Simulation summary

When the gas-phase oxidative addition Rh(acac)(cod) + SiH2Cl2 -> Rh(SiH2Cl)(acac)(cod)Cl (acac = acetylacetonate, cod = 1,5-cyclooctadiene) (acac: acetylacetonate, cod: 1,5-cyclooctadiene) is calculated with PW6B95-D3(BJ)//ωB97X-D3(BJ) (remark: the same calculation in ωB97M-V missed its lab check on transition metals' reaction enthalpies; a species has a lower, rearranged form), the reaction enthalpy at 298 K is 23.7 kJ/mol. We ran optB88-vdW//PBE0-D3(BJ) on the gas-phase reaction CH2CCHNH2 → CH2CCNH + H2 (remark: not checked against measurements) and found that its reaction enthalpy at 298 K is 109.0 kJ/mol.